1. khibinskite (K2ZrSi2O7): r2SCAN mean Bader basin volume (K) 19.2 Å³, mean Bader basin volume (Zr) 10.0 Å³, mean Bader basin volume (Si) 2.8 Å³, mean Bader basin volume (O) 16.4 Å³